MgHgPb [P4mm], (110) surface | learned potential, on a structure that it relaxed and DFT didn't | ΔE_O* (MLFF energy and relaxation, not DFT-relaxed) -1.15 eV